compound, space group, system, method, remark, result
In2GaAl3N6, "R3, no. 146", "C_N defect (site 2 of 4), 1/24 substitution", r2SCAN+D3(BJ)-ATM, -, total spin magnetic moment of the cell 1 μ_B; maximum atom-resolved spin moment 0.382 μ_B
double perovskite LiLa2RuO6, -, "O_i× defect, 40-atom supercell", vdW-DF2, not the ground state, total spin magnetic moment of the cell 12 μ_B; maximum atom-resolved spin moment 1.903 μ_B
laurionite-type HPbOI, -, "Sb_Pb defect, with 25% antimony", DFT-r2SCAN, -, total spin magnetic moment of the cell 1 μ_B; maximum atom-resolved spin moment 0.190 μ_B
BiInMn2O6, "R3, no. 146", "Fe_Mn defect (site 1 of 2), 1/8 substitution", TM, "doubtful: the run may have ended in a false, metastable or unconverged electronic or spin state", total spin magnetic moment of the cell 29 μ_B; maximum atom-resolved spin moment 4.078 μ_B
MnCu3Te4, "P-43m, no. 215", "O_i× defect, 32-atom supercell", DFT-HSE06, -, total spin magnetic moment of the cell 12.7 μ_B; maximum atom-resolved spin moment 4.169 μ_B
GaBPSb, "P3m1, no. 156", "V_Sb× defect, 36-atom supercell", TM, -, total spin magnetic moment of the cell 0.997 μ_B; maximum atom-resolved spin moment 0.109 μ_B
Mg2Cd5HgTe8, "Cm, no. 8", "Sb_Te defect (site 4 of 6), with 6.25% antimony", DFT-PBEsol, "doubtful: the moment doesn't fit the electron count, so bands are partly filled on this k-mesh", total spin magnetic moment of the cell 0.555 μ_B; maximum atom-resolved spin moment 0.117 μ_B
monoclinic AlNbO4, C2/m, "Cd substituting for Nb, 16.7% Cd", DFT-r2SCAN, -, total spin magnetic moment of the cell 3 μ_B; maximum atom-resolved spin moment 1.008 μ_B
AlBN2, "P3m1, no. 156", "V_N× defect (next to 1 B), 36-atom supercell", PBEsol+D3(BJ), -, total spin magnetic moment of the cell 1 μ_B; maximum atom-resolved spin moment 0.104 μ_B
RbKAu2S2, "Amm2, no. 38", "As_S defect (6-fold site), 1/8 substitution", PBEsol+SOC, -, total spin magnetic moment of the cell 0.992 μ_B; maximum atom-resolved spin moment 0.250 μ_B; maximum absolute site-resolved orbital moment m_orb 0.029 μ_B
wurtzite GaN, "P6_3mc, no. 186", "Na_Ga defect, 1/18 substitution", DFT (LDA), -, total spin magnetic moment of the cell 2 μ_B; maximum atom-resolved spin moment 0.139 μ_B
Rb2K2RhO4, "C2/m, no. 12", "Pt_Rh defect, 1/4 substitution", DFT (LDA), -, total spin magnetic moment of the cell 8.967 μ_B; maximum atom-resolved spin moment 1.493 μ_B
La2W2O9, P-1, "Sr substituting for La (site 2 of 2), 1 in 4", r2SCAN+D3(BJ), -, total spin magnetic moment of the cell 1 μ_B; maximum atom-resolved spin moment 0.506 μ_B
CoNi, "P-3m1, no. 164", "V_Ni× defect, 36-atom supercell", DFT-r2SCAN, doubtful, total spin magnetic moment of the cell 43.94 μ_B
HgC4N2H4Br2, "C2/m, no. 12", "C_N× defect, 26-atom supercell", r2SCAN+rVV10, -, total spin magnetic moment of the cell 1 μ_B; maximum atom-resolved spin moment 0.300 μ_B
UNiGa5, "P4/mmm, no. 123", "Ni_Ga× defect (12-fold site), 28-atom supercell", DFT (LDA), not the ground state; doubtful, total spin magnetic moment of the cell 3.06 μ_B
Mn2CoO6, -, "Fe substituting for Mn in a sheet, 1 in 8", r2SCAN+rVV10, -, total spin magnetic moment of the cell 27 μ_B; maximum atom-resolved spin moment 2.671 μ_B
LiH3N3C3O3Cl, "R3m, no. 160", "Se_Cl defect, 1/4 substitution", DFT-r2SCAN, -, total spin magnetic moment of the cell 1 μ_B; maximum atom-resolved spin moment 0.435 μ_B
GaS, "R-3m, no. 166", "Li_S defect, 1/14 substitution", BLYP+D3(BJ), "doubtful: the moment doesn't fit the electron count, so bands are partly filled on this k-mesh", total spin magnetic moment of the cell 0.729 μ_B; maximum atom-resolved spin moment 0.105 μ_B
VPt3Te8, "P-3m1, no. 164", "Bi_Pt defect (site 2 of 2), 1/9 substitution", HSE06+D3(BJ), -, total spin magnetic moment of the cell 5.604 μ_B; maximum atom-resolved spin moment 2.095 μ_B
In7GaP5As3, "P3m1, no. 156", "V_P× defect (site 3 of 5), 48-atom supercell", DFT-HSE06, doubtful, total spin magnetic moment of the cell 1 μ_B
Na3FeF6, "P2_1/c, no. 14", "Zn_Fe defect, 1/4 substitution", r2SCAN+rVV10, "doubtful: the moment doesn't fit the electron count, so bands are partly filled on this k-mesh", total spin magnetic moment of the cell 14.44 μ_B; maximum atom-resolved spin moment 4.096 μ_B
cubic SrTiO3, -, "Re_Sr defect, 1/8 substitution", N12, doubtful: the cell's symmetry or starting geometry may have kept it from a lower structure, total spin magnetic moment of the cell 5 μ_B; maximum atom-resolved spin moment 3.682 μ_B
thortveitite-type Sc2Ge2O7, -, "Re_Ge defect, 1/6 substitution", rev-vdW-DF2, -, total spin magnetic moment of the cell 0.999 μ_B; maximum atom-resolved spin moment 0.778 μ_B
CsNiC2N2Br, I4/mmm, "neutral N vacancy, 28-atom cell", r2SCAN+rVV10, -, total spin magnetic moment of the cell 5 μ_B; maximum atom-resolved spin moment 1.617 μ_B
RbTlC2O6, R-3, "neutral Tl interstitial, 30-atom cell", r2SCAN+D4, -, total spin magnetic moment of the cell 1 μ_B; maximum atom-resolved spin moment 0.233 μ_B
RbScS2O8, "P-3, no. 147", "H_i× defect, 36-atom supercell", DFT-r2SCAN, -, total spin magnetic moment of the cell 1 μ_B
3R beta-CuCNS, R3m, "Mo substituting for Cu, 1 in 8", DFT-HSE06, -, total spin magnetic moment of the cell 1 μ_B; maximum atom-resolved spin moment 0.420 μ_B
In2Ga2P3As, "Pm, no. 6", "Ga_P× defect (site 3 of 6), 32-atom supercell", TM, doubtful, total spin magnetic moment of the cell 0.145 μ_B; maximum atom-resolved spin moment 0.021 μ_B
delafossite YCuO2, "R-3m, no. 166", "Ba_Y defect, 1/7 substitution", DFT-r2SCAN, -, total spin magnetic moment of the cell 1 μ_B; maximum atom-resolved spin moment 0.126 μ_B
Hf4S7Se, -, "V_Hf× defect (site 2 of 4) in a sheet, 36-atom supercell", DFT-PBEsol, "doubtful: the moment doesn't fit the electron count, so bands are partly filled on this k-mesh", total spin magnetic moment of the cell 1 μ_B; maximum atom-resolved spin moment 0.392 μ_B
full-Heusler ZrFe2Si, -, "V_Zr× defect, 32-atom supercell", OFR2, -, total spin magnetic moment of the cell 20 μ_B; maximum atom-resolved spin moment 2.149 μ_B